Calculated properties

Q: What does DFT-r2SCAN give for CdMg3SeTe3 (space group Amm2)?
A: The E_f is -1.0 eV per atom.

Q: What does SevenNet-l3i5 (machine-learned potential) give for MgGa2Te3Se (space group P1, No. 1)?
A: The E_f is -0.6 eV per atom.

Task: estimate the BLYP result for La3Zn2Ga (space group P4/mmm, No. 123).
Answer: E_f -0.4 eV per atom

Task: estimate the MACE-MPA-0 (machine-learned potential) result for ZrRuAl (space group Cmcm, No. 63).
Answer: E_f -0.6 eV per atom

Task: estimate the MACE-MPA-0 (machine-learned potential) result for TaMo (space group Imma, No. 74).
Answer: E_f -0.2 eV per atom

Q: What does DFT-PBEsol give for Al2AsSb (space group P4/nmm)?
A: The E_f is 0.0 eV per atom.

Task: estimate the SevenNet-0 (machine-learned potential) result for MgPbCdSnTe4 (space group P2/m).
Answer: E_f -0.5 eV per atom

Task: estimate the SOGGA result for Sn2Sc2Te5 (space group P-3m1, No. 164) (remark: doubtful: it includes the strain energy of another functional's geometry).
Answer: E_f -0.7 eV per atom

Q: What does DFT (LDA) give for MgGeP2 (space group I-42d)?
A: The E_f is -0.3 eV per atom.

Task: estimate the DFT-PBEsol result for SrCaCdS3 (space group C2/c, No. 15).
Answer: E_f -1.6 eV per atom

Q: What does DFT-HSE06 give for InSeO3F (space group P2_1/m, No. 11)?
A: The E_f is -1.4 eV per atom.

Q: What does DFT-r2SCAN give for arsenopyrite-type RhP2?
A: The E_f is -0.4 eV per atom.

Q: What does SevenNet-0 (machine-learned potential) give for Pb3In2O5Se (space group P4/mmm, No. 123)?
A: The E_f is -1.1 eV per atom.

Q: What does DFT-HSE06 give for NiPdAgIn (space group Pmmm, No. 47)?
A: The E_f is -0.2 eV per atom.

Q: What does PET-OMat-S (machine-learned potential) give for Zr4Nb3 (space group I4/mmm, No. 139)?
A: The E_f is 0.1 eV per atom.

Q: What does r²SCAN-L give for orthorhombic Cu2GeSe3 (remark: doubtful: it includes the strain energy of another functional's geometry)?
A: The E_f is -0.3 eV per atom.
Measurements on it find a formation enthalpy of -173.9 kJ/mol (298 K, EMF).

Q: What does DFT-HSE06 give for Sr2GaO4 (space group I4/mmm, No. 139)?
A: The E_f is -2.1 eV per atom.

Task: estimate the OFR2 result for CaYPdAg (space group F-43m, No. 216).
Answer: E_f -0.5 eV per atom

Task: estimate the PET-OMat-S (machine-learned potential) result for PdAl4Si (space group P4/mmm, No. 123).
Answer: E_f -0.3 eV per atom

Task: estimate the BEEF-vdW result for ZrMoTe4 (space group Pmmn, No. 59).
Answer: E_f -0.4 eV per atom

Q: What does SevenNet-0 (machine-learned potential) give for KZrO3 (space group C2/m, No. 12)?
A: The E_f is -2.5 eV per atom.

Task: estimate the DFT-HSE06 result for Rh3Zn2In (space group P4/mmm) (remark: doubtful: it includes the strain energy of another functional's geometry).
Answer: E_f -0.6 eV per atom

Task: estimate the vdW-DF-cx result for Sr2SI2 (space group R-3m).
Answer: E_f -2.3 eV per atom

Task: estimate the PET-OMat-S (machine-learned potential) result for Cd2Sn2AsSb3 (space group C2).
Answer: E_f 0.0 eV per atom

Task: estimate the DFT-r2SCAN result for BeCd2Zn5S8 (space group R3m, No. 160).
Answer: E_f -0.9 eV per atom

Q: What does DFT-r2SCAN give for BeCuInSe3 (space group Cm)?
A: The E_f is -0.6 eV per atom.

Task: estimate the SevenNet-l3i5 (machine-learned potential) result for Na4BeAs2 (space group R-3m, No. 166).
Answer: E_f -0.4 eV per atom

Task: estimate the MS-B86bl result for La2ZnTiO6 (space group R-3).
Answer: E_f -2.9 eV per atom

Q: What does DFT (LDA) give for MgPdGa (space group P-6m2)?
A: The E_f is -0.6 eV per atom.

Task: estimate the DFT-PBEsol result for spinel CdGa2O4 (space group Fd-3m, No. 227).
Answer: E_f -1.7 eV per atom
When it is measured, the formation enthalpy is -2.0064 eV/atom (298 K).

Task: estimate the PET-OMAD-S (machine-learned potential) result for NbWMo2 (space group Imm2).
Answer: E_f -0.1 eV per atom

Q: What does SevenNet-0 (machine-learned potential) give for Ba2ZrSnO6 (space group Fm-3m, No. 225)?
A: The E_f is -2.8 eV per atom.